{"compound": "BaTiF5", "space_group": "C2/c", "method": "r2SCAN+U", "Ti quadrupolar coupling magnitude [MHz]": 21.3, "frequency of the uppermost Ti NQR line [MHz]": 4.50}
{"compound": "monoclinic sulfurous oxychloride (SOCl2)", "space_group": "P21/c", "method": "r2SCAN+rVV10", "average Bader volume per S atom [Å³]": 13.9, "average Bader volume per Cl atom [Å³]": 29.7, "average Bader volume per O atom [Å³]": 18.0}
{"compound": "orthorhombic RbVOF3", "space_group": "Pbam", "method": "r2SCAN+U", "theoretical direct band gap [eV]": 2.57}
{"compound": "rhombohedral Sc4Pd2Ag", "space_group": "R-3m", "method": "r2SCAN meta-GGA", "Im ε_inter at ħω = 0.5 eV": 89, "Im ε_inter at ħω = 0.75 eV": 53, "Im ε_inter at ħω = 1 eV": 29, "Im ε_inter at ħω = 1.25 eV": 18, "Im ε_inter at ħω = 1.5 eV": 11, "Im ε_inter at ħω = 2 eV": 9.4}
{"compound": "rhombohedral Ba6Gd2W3O18", "space_group": "R-3m", "method": "r2SCAN shifted to the HSE06 gap", "direct absorption onset at α = 1 μm⁻¹ [eV]": 4.17, "theoretical absorption threshold measured from the band-gap energy [eV]": 0.08, "direct absorption onset at α = 10 μm⁻¹ [eV]": 4.93, "direct contribution to the absorption coefficient at 589 nm [per μm]": 0.00, "ideal solar cell efficiency for a 0.5 μm thick absorber with direct absorption only [%]": 0.0}
{"compound": "triclinic CoNb3(PO4)6", "space_group": "P1", "method": "r2SCAN+U", "volume per atom [Å^3/atom]": 14}
{"compound": "orthorhombic Sc2HfCo", "space_group": "Cmcm", "method": "r2SCAN meta-GGA", "enthalpy of formation [eV per atom]": -0.1}
{"compound": "monoclinic NaBrF6", "space_group": "C2/m", "method": "r2SCAN+rVV10", "volume per atom [Å^3/atom]": 14}